First-principles data

gaseous Au(C2H4) (name: (ethylene)gold) was studied in ωB97M-V//ωB97X-D3(BJ), where its Au 6s contribution to the hole orbital after ionisation without geometry relaxation equals 81 %, its C 2p contribution to the hole orbital after ionisation without geometry relaxation equals 10 %, its fraction of the vertically ionized orbital outside the occupied free-atom shells equals 4 % and its root-mean-square radius of the orbital emptied on vertical ionisation equals 1.9 Å.
Within ωB97M-V//ωB97X-D3(BJ), gaseous Au(CNMe) (name: (methyl isocyanide)gold) is found to have an Au 6s contribution to the hole orbital after ionisation without geometry relaxation of 67 %, a C 2s contribution to the hole orbital after ionisation without geometry relaxation of 12 %, an Au 5d contribution to the hole orbital after ionisation without geometry relaxation of 5 %, a fraction of the vertically ionized orbital outside the occupied free-atom shells of 13 % and a root-mean-square radius of the orbital emptied on vertical ionisation of 1.7 Å.